Computed values

When rock-salt TiN (space group Fm-3m) (+3.6% shear strain between [001] and [110]) is calculated with GFN1-xTB (tight binding), the strain energy is 3.822 meV atom⁻¹ and the shear stress component is 3.654 GPa.
When ZrNi4Ga intermetallic (space group F-43m, #216) is calculated with DFT (r2SCAN), the unit cell dimension a is 6.731 Å, the calculated density is 8.620 g/cm³, the average distance from each atom to its closest neighbor is 2.509 Å and the average nearest-neighbor distance around Ni (CN = 6) is 2.380 Å.
When Ruddlesden-Popper Ba2SnO4 (space group I4/mmm) (+0.8% biaxial strain in the (001) plane) is calculated with hybrid DFT (HSE06), the calculated lowest direct bandgap is 4.666 eV.
When TaRuAgNi intermetallic (space group Pmmm, #47) is calculated with MACE-MPA-0 (machine-learned potential), the Voigt–Reuss–Hill shear modulus is 74.90 GPa, the modulus of elasticity (Hill average) is 201.0 GPa, the Hill-averaged Poisson ratio is 0.342, the longitudinal acoustic velocity (polycrystalline average) is 4.954 km/s, the polycrystalline transverse sound velocity is 2.429 km/s and the θ_D from the mean sound velocity is 331.8 K.
Experiment gives unstrained MgSe (zinc blende, F-43m) a band gap of 4.05 eV (300 K). We ran RS-DDH on wurtzite MgSe (space group P63mc, #186) (-2.4% biaxial strain in the (10-10) plane) and found that its calculated lowest direct bandgap is 4.110 eV.
When HfAuAl intermetallic (space group P-6m2, #187) is calculated with rev-vdW-DF2 (remark: without LO-TO splitting), the ω_max(Γ) is 336 1/cm.
When Zr2SnS2Se4 (space group P3m1, #156) (+1.2% uniaxial strain along [11-20]) is calculated with r²SCAN+D3(BJ) (remark: without LO-TO splitting), the ω_max(Γ) is 324 1/cm.
We ran hybrid DFT (HSE06) on CdAlGaSe3Te (space group P1, #1) (-1.5% biaxial strain in the (100) plane) and found that its calculated band gap E_g is 2.5 eV.
When LaAu2AgZn2 intermetallic (space group P-3m1, #164) is calculated with DFT (r2SCAN), the E_form is -0.5 eV per atom.
When ordered Cd0.25Hg0.25Zn0.5Te (space group P-42m, #111) is calculated with r²SCANh, the calculated lowest direct bandgap is 1.308 eV.
When InAl3P2As2 (space group R3m) (at 2 GPa) is calculated with DFT (r2SCAN), the volumetric change is -2.432 %.
When Ni3Sn4 intermetallic (space group C2/m, #12) is calculated with DFT (r2SCAN), the lowest zone-centre optic mode frequency (negative when imaginary) is 96.77 1/cm.